First-principles data

formula  system  method  remark  ¹⁷O quadrupole coupling constant (C_Q) [MHz]
low-density amorphous InGaZnO4 (4.75 g/cm³)  O atom (bonded to 1 In and 2 Ga; 2.91 Å from the defect) at an O vacancy holding one H (charge +1; as H on metal; the missing O was bonded to 3 In; nearest metals In at 2.0 Å, In at 2.2 Å, In at 2.3 Å, Ga at 3.2 Å and Zn at 3.6 Å)  LAK on r²SCAN geometries  such values missed their lab check; a learned potential made the glass  5.65